DFT results

crystal, case, theory, remark, result
hydroxylated bixbyite Y2O3(111) substrate with 3.1 × 10¹⁴ bridging OH groups/cm², "surface Y atom (bonded to 5 O, and to S of the adsorbate; 1.5 Å below the adsorbate-free surface's top heavy atom; one of 3 alike) beside the adsorbed product of the step OH* + EtSH → SEt* + H2O, coverage = 0.52/nm2", r²SCAN ΔSCF on r²SCAN+rVV10 geometries, "its lab check passed, but had no case like this; the product may have lower forms; less sure for a transition metal in a compound", binding energy offset of the yttrium 3d5/2 photoemission peak from the substrate's own peak 0.24 eV; Y 3d5/2 BE shift from the substrate line (initial-state part only) 0.31 eV; Y 3d5/2 core-level shift from the substrate line (final-state part only) -0.07 eV
"gaseous tris(N,N'-diisopropylformamidinato)yttrium (Y(iPr-fmd)3)", "Y atom (bonded to 6 N and 3 C), isolated molecule", RPBE ΔSCF on r²SCAN+rVV10 geometries, "its lab check passed, but lacked some of these elements; less sure for a transition metal in a compound", core-level Y 3d5/2 binding-energy shift (relative to Y bonded to 15 C in gaseous YCp3) -0.42 eV